Computed values

PBEsol predicts that AuClI<sub>2</sub>Rb<sub>4</sub> (P2/m, No. 10) has a lowest optical phonon at the zone centre (negative if imaginary) of 23.97 cm⁻¹, a mean electronic relative permittivity of 2.996 and a long-wavelength refractive index (mean over directions) of 1.731.
r²SCAN predicts that Cu<sub>2</sub>HfP<sub>2</sub> (P-3m1, No. 164) (at a pressure of 8 GPa) has a change in volume of -4.962 %.
When unstrained In0.5Ga0.5P (alloy, F-43m) is measured, the band gap is 1.98 eV. HSE06 predicts that ordered In<sub>0.5</sub>Ga<sub>0.5</sub>P (P3m1, No. 156) (uniaxially strained by -0.75% along [1-100]) has a calculated band gap of 1.48 eV.
HISS predicts that Y2AlSi2 (Immm) (+1% biaxial strain in the (001) plane, other dimensions held) has a density of states within about 0.2 eV of the Fermi level of 0.358 states/eV per atom, an energy relative to the unstrained cell of 2.785 meV/atom and a mean in-plane stress, positive in tension of 2.095 GPa.
r²SCAN+SOC predicts that Cu2HgGeTe2SSe (Cm) (+2.4% uniaxial strain along [001]) has a density of states within about 0.2 eV of the Fermi level of 0.059 states/eV per atom, an energy relative to the unstrained cell of 3.017 meV/atom and a uniaxial stress, positive in tension of 1.619 GPa.
Experiment gives unstrained SSn (orthorhombic, Pnma) a band gap of 1.09 eV (300 K, direct). HSE06 predicts that SSn (Cmc2<sub>1</sub>, No. 36) (biaxially strained by -3% in the (001) plane) has a calculated band gap of 1.38 eV.
PET-OMAD-S (machine-learned potential) predicts that Ga<sub>3</sub>In<sub>3</sub>N<sub>8</sub>Sc<sub>2</sub> (P3m1, No. 156) has a formation energy of -0.62 eV/atom.
LDA gives Ag2CO3 (P21/m) (+0.75% biaxial strain in the (010) plane) a calculated smallest direct gap of 1.089 eV.
HSE12s predicts that AgCuHgSnTe4 (I-4) (at 2 GPa) has a calculated band gap of 0.42 eV.
PBEsol predicts that BrINbO (P1, No. 1) (remark: doubtful) has an electron effective mass of 1.04 m_e.
HSE06 gives ordered Mg<sub>0.2</sub>Cd<sub>0.8</sub>O (I-4, No. 82) a lattice constant a of 7.837 Å, a lattice constant c of 4.979 Å, a density of 6.017 g/cm³, a mean distance to the nearest neighbour of 2.084 Å, a shortest distance from Cd to its first shell of neighbours of 2.191 Å and a longest distance from Cd to its first shell of neighbours of 2.203 Å.
HSE06 predicts that Au<sub>4</sub>La (I4/mmm, No. 139) (remark: without LO-TO splitting) has a highest zone-center phonon of 164 cm-1.